DFT results

We ran ωB97X-D3(BJ) on gaseous ZrCl4(C2H4)⁻ (doublet, anion of: tetrachloro(ethylene)zirconium) and found that its smallest Cl-Zr-Cl angle is 92 degrees and its largest Cl-Zr-Cl angle is 170 degrees.